Computed values

N dangling bond backed by two Si in which S replaces the N, close to the interface of Si3N4 and the polar faces of GaN, 2.5 Å deep in a-Si3N4 on N-face GaN (000-1), interface 2 by HSE06 (remark: one site in one model; not checked against measurements) -> passivation reaction energy (negative if exothermic) exchanging atoms with orthorhombic S8 and N2 molecules (Fermi level at mid-gap of GaN) -1.39 eV